Calculated properties

With HSE06 on r²SCAN geometries, we obtain for an O atom (bonded to 2 In and 1 Ga; 3.14 Å from the defect) at an O vacancy (charge +2; the missing O was bonded to 3 In; nearest metals In at 2.2 Å, In at 2.3 Å, In at 2.5 Å, In at 3.4 Å and In at 3.4 Å) in amorphous In-Ga oxide (In:Ga = 2:1) (remark: such values missed their lab check; a learned potential made the glass) a quadrupole coupling C_Q of ¹⁷O of 6.01 MHz.
With DD-PBE0 on HSE06 geometries, we obtain for the (Ga_Al + V_Al) complex in alpha-aluminum(III) oxide (charge -1, spin 1, about C1 symmetry, nucleus: Al with 6 O at 1.89 to 1.94 Å, part of the defect, 3.74 Å from the atom with the most spin) a quadrupole coupling eQVzz/h of ²⁷Al of 3.87 MHz and a net spin on the atom (in its Voronoi cell) of 0.000 electrons.
With DD-PBE0 on HSE06 geometries, we obtain for Ga on In's site next to Mg on In's site in bixbyite In2O3 [Ia-3] (charge 0, spin 1/2, on the In site with 6 O at a mean 2.18 Å and the In site with 6 O at a mean 2.19 Å, about C1 symmetry, nucleus: Mg with 6 O at 2.09 to 2.19 Å, part of the defect, 2.15 Å from the atom with the most spin) (remark: a lower, rearranged state exists) a quadrupole coupling eQVzz/h of ²⁵Mg of -4.38 MHz and a net spin on the atom (in its Voronoi cell) of -0.007 electrons.
Calculations on the etch step (*O)SiF2(CH3) + HF(g) → *OH + SiF3(CH3)(g) (HF breaking the last Si-O back bond) on α-cristobalite SiO2(101) with 4.9 single silanols per nm² (1.63 nm² cell) with transition-state theory on rev-vdW-DF2//r²SCAN+rVV10 (remark: r2SCAN+rVV10 missed its lab check on barriers) yield a log10 of the rate of crossing the barrier in s⁻¹ (from the gas at 1 Torr, per free site, 25 °C) of -7.9, a log10 of the rate of crossing the barrier in s⁻¹ (from the gas at 1 Torr, per free site, 250 °C) of -3.6, a log10 of the rate of crossing the barrier in s⁻¹ (from the gas at 1 Torr, per free site, 600 °C) of -1.3, a log10 of the rate constant of crossing the barrier in s⁻¹ (from the adsorbed state, 25 °C) of -6.3, a log10 of the rate constant of crossing the barrier in s⁻¹ (from the adsorbed state, 250 °C) of 1.5 and a log10 of the rate constant of crossing the barrier in s⁻¹ (from the adsorbed state, 600 °C) of 5.6.
Calculations on an O atom (bonded to 4 Zn; 3.70 Å from the defect) at interstitial H (charge +1; as a hydroxyl; nearest metals Zn at 2.4 Å, Zn at 2.4 Å, Zn at 2.5 Å, In at 2.7 Å and Zn at 2.7 Å) in amorphous In-Zn oxide (In:Zn = 1:5) with LAK on r²SCAN geometries (remark: such values missed their lab check; a learned potential made the glass) yield a quadrupole coupling C_Q of ¹⁷O of 1.04 MHz.
With RPBE//rev-vdW-DF2, we obtain for Ti(CH3CH(CH3)OH)(NH2)* → Ti(NH2)* + CH3CH(CH3)OH* on the N/Ti-terminated TiN(100) surface (remark: only an estimate, as no saddle converged) an activation barrier from the adsorbed reactant of 0.61 eV.
With r2SCAN meta-GGA, we obtain for a Zn atom (bonded to 4 O; 3.31 Å from the defect) at an O vacancy (charge +2; the missing O was bonded to 1 In and 4 Zn; nearest metals Zn at 2.0 Å, Zn at 2.1 Å, Zn at 2.3 Å, In at 2.4 Å and Zn at 3.0 Å) in amorphous In-Zn oxide (In:Zn = 1:3) (remark: such values missed their lab check; a learned potential made the glass; includes a lasting rearrangement of the glass) a quadrupole coupling C_Q of ⁶⁷Zn of 13.6 MHz and a field-gradient asymmetry η of 0.75.
With HISS, we obtain for Se on C's site in C [Fd-3m] (net spin 1 μB at charge +1 and 0 μB at charge 0) a mass-weighted displacement ΔQ between the charge states (+1/0) of 1.20 amu^½ Å and a largest displacement of an atom between the charge states (+1/0) of 0.12 Å.
With HSE06//r²SCAN+rVV10, we obtain for initially bare monoclinic WO3(001), after adsorbing 2.8 HF per nm² (1.08 nm² cell) a shift of the vacuum level from the unmodified surface (against the potential deep in the slab) of 0.16 eV.
Calculations on the aqueous cleavage of the Si-H bond of SiH2(CH3)-H (a cluster model of hydrogen-rich SiC or SiCO) by HF (3 further explicit waters, etchant at 1 mol/L, direct path with no adduct) with PBE0-D3(BJ)/SMD//B3LYP-D4 (remark: this method missed its lab check) yield a Gibbs energy of the reactant complex relative to the separated reactants (25 °C) of 24.5 kJ/mol, a Gibbs energy of the transition state relative to the separated reactants (Si-F forms, Si-H breaks and 4 H transfers, 25 °C) of 93.6 kJ/mol and a Gibbs energy of the product complex relative to the separated reactants (25 °C) of -43.9 kJ/mol.
Calculations on rhombohedral (R3m) InGaZnO4 in which 4% of the Zn is replaced by Si ([Si] = 4.9×10²⁰ cm⁻³) (crystal with Ga and Zn in separate layers, periodic array of neutral dopants, at the undoped r2SCAN lattice, site symmetry m, no spin-orbit coupling) with LAK on r²SCAN geometries (remark: not checked against measurements) yield a dopant scattering potential for electrons (rms matrix element times cell volume, between states 0.50 Å⁻¹ apart and 0.80 eV from the band edge) of 54 eV Å³.
Calculations on Mn replacing Co at the coincident-site interface formed by Si-terminated CoSi2(111) and N-terminated WC-type TaN(0001) (one solute atom per 0.86 nm², matched at 7:12 surface cells, rotated by 10.9°, TaN strained by -2.2% and -2.2%) with GGA-PBEsol (remark: not checked against measurements; an idealized interface, with no sites tried inside the TaN; a lower structure may exist; the clean interface may be only metastable; the solute relaxes over 1 Å off that site) yield a segregation energy from a substitutional site in bulk CoSi2 (negative if bound) (most stable site) of -1.50 eV.